Formula  Symmetry  Case  Theory  Remark  Result
eta-AuSn4  Ccce, no. 68  dilute Ta impurity  r²SCAN  it replaces Au  ΔH_sol at saturation 1.07 eV; ΔV on adding the solute -1.6 Å³ per solute atom
SrAu4Cd2(101) surface  I4/mmm, no. 139  top layer 2 Au, then Cd  r²SCAN  -  azimuthally averaged tensile surface stress 0.8 N/m
Sr3Si2As4  C2/c, no. 15  point defect v_Si, at the defect's most favorable μ limit  r2SCAN+rVV10 with HSE06 band edges  further charges may be stable  formation energy for EF in the middle of the band gap 1.86 eV
HfO2  -  As migration by the interstitial mechanism, monoclinic, charge -1  RPA+ on HSE06's orbitals  this method missed its lab check  energy barrier for diffusion within the (1 0 0) plane 1.92 eV
LaNiRuSi2(001) surface  I-4m2, no. 119  top layer half a plane of La, then Si  r²SCAN  -  surface formation energy 1.45 J/m2
SrLaAuSe2S  Cmcm  S vacancy  r2SCAN+rVV10 with HSE06 band edges  further charges may be stable  luminescence band width at 300 K for capture of an electron by the defect with charge +2 0.39 eV
sinoite (Si2N2O)  -  nearest-neighbor H_i–C_N pair  PBE0  C_N–H_i(-2) is lower with its parts further apart  E_bind (positive means attraction) for C_N^1- + H_i^1- ⇌ (C_N-H_i)^2- -0.61 eV
ThSi2-type YSi2  I41/amd, no. 141  dilute Nb impurity  r²SCAN  it replaces Si  ΔH_sol at saturation 2.65 eV; ΔV on adding the solute 9.6 Å³ per solute atom; E_bind of the solute with its most strongly bound neighboring vacancy 0.91 eV
LiSrSb(001) surface  Pnma, no. 62  top layer Sr, then Sb  r2SCAN+rVV10  -  surface relaxation Δz of the outer Sr atoms (relative to the slab center, outward positive) -0.18 Å
Gd2GeO5(100) surface  P21/c, no. 14  top layer 2 O, then Gd  r²SCAN  -  surface formation energy 0.64 J/m2
Y2ScN3  P-3m1, no. 164  point defect Mg_Y  HSE06  -  acceptor ionization energy (0/1-) 0.00 eV; (0/1-) thermodynamic transition level below the conduction band edge 0.99 eV
Zr3Ti2Ga3  P63/mcm, no. 193  point defect v_Zr^0, under zirconium-rich conditions  r²SCAN  -  ΔEf without atomic relaxation 3.87 eV; change in net magnetic moment 0.9 Bohr magnetons